{"formula": "amorphous HfO2 surface with an OH density of 6.7 nm⁻²", "case": "HfCl4 adsorbed on a full inhibitor layer of 1-hexyne (bound by BuCCH + OH* → C6H9* + H2O; 5.0 per nm²), 1.19 nm² supercell", "xc": "r2SCAN+rVV10", "remark": "one patch of a glass that a learned potential made", "shortest distance from the molecule's Hf to an inhibitor's H [Å]": 2.73, "vertical position of the precursor's Hf atom relative to the topmost non-hydrogen atom of the unperturbed layer, positive above [Å]": -0.6, "Q_Bader(adsorbate) [e]": -0.01}
{"formula": "clean Cu(111) surface", "case": "HfCl4 adsorbed on a full inhibitor layer of butylsilane (bound by SiH3(nBu) → SiC4H11* + ½ H2; 6.1 per nm²), less one molecule per cell,, 1.48 nm² supercell", "xc": "r2SCAN+rVV10", "shortest distance from the molecule's Hf to an inhibitor's H [Å]": 3.31, "vertical position of the precursor's Hf atom relative to the topmost non-hydrogen atom of the unperturbed layer, positive above [Å]": 1.4, "Q_Bader(adsorbate) [e]": 0.01}